First-principles data

ordered In0.5Ga0.5As0.5Sb0.5 (R3m), +2% uniaxial strain along [0001], other dimensions held by PBEsol => mean NN distance 2.630 Å, minimum first-shell distance around In 2.658 Å, longest In bond length in the first coordination shell 2.758 Å